Formula, Space group, System, Functional, Remark, Result
hexagonal niobium nitride NbN, #187, "Zr solute, chemical potentials bounded by the elemental phases or spontaneous vacancy formation, competing compounds not considered", PBEsol on r2SCAN geometries, the same calculation in r2SCAN missed its lab check, "activation energy for Nb-vacancy-mediated diffusion at equilibrium under Nb-rich conditions, referenced to the most stable site 6.48 eV; equilibrium activation energy Q for diffusion via Nb vacancies in the N-rich limit, measured from its lowest-energy site 3.82 eV"
NbC, Fm-3m, "dissolved Hf, rich limits set by the pure elements or spontaneous vacancies, ignoring other compounds", optB86b-vdW on r2SCAN geometries, the same calculation in r2SCAN missed its lab check; this route is in doubt, "activation energy for Nb-vacancy-mediated diffusion at equilibrium under Nb-rich conditions, referenced to the most stable site 8.80 eV; equilibrium activation energy Q for diffusion via Nb vacancies in the C-rich limit, measured from its lowest-energy site 8.68 eV"